Calculations on Fm-3m TiN(100) on R-3m Ba3Nb2O8(0001) with r2SCAN+rVV10 (remark: this method failed a lab check: work of separation) yield a work of separation per unit area of 0.584 J/m2.
With r2SCAN+rVV10, we obtain for bcc Nb (110) on a cubic InSb (110) substrate (remark: this method failed a lab check: work of separation) a work of separation per unit area of 2.28 J/m2.
With r2SCAN+rVV10, we obtain for R-3m PtCoO2(0001) on C2/m Hf2Te(100) a work of separation per unit area of 4.75 J/m2, a shortest interatomic distance across the interface of 2.49 Å and a contact potential V_c of 1.18 eV.
With r2SCAN+rVV10, we obtain for cubic RuAl (100) on a monoclinic Y2Si2O7 (010) substrate (remark: this method failed a lab check: work of separation) a work of separation per unit area of 1.72 J/m2.
Calculations on orthorhombic BaCO3 (001) on a cuprite Cu2O (111) substrate with r2SCAN+rVV10 yield a work of separation per unit area of 0.768 J/m2, a shortest interatomic distance across the interface of 1.88 Å and a dipole potential step across the interface of -3.04 eV.
Calculations on bcc Na (110) on a cubic FeRh (110) substrate, coincidence cell 3 with r2SCAN+rVV10 yield a work of separation per unit area of 1.46 J/m2, a shortest interatomic distance across the interface of 2.76 Å and a contact potential V_c of -2.00 eV.
Calculations on Pnma GeSe(100) on I4/mmm Nd2O2Te(101) with r2SCAN+rVV10 yield a work of separation per unit area of 0.680 J/m2, a shortest interatomic distance across the interface of 1.81 Å and a dipole potential step across the interface of 1.48 eV.
Calculations on P63/mmc Ti2GaC(0001) on Im-3m W(110) with r2SCAN+rVV10 yield a work of separation per unit area of 5.09 J/m2, a shortest interatomic distance across the interface of 2.60 Å and a contact potential V_c of -0.189 eV.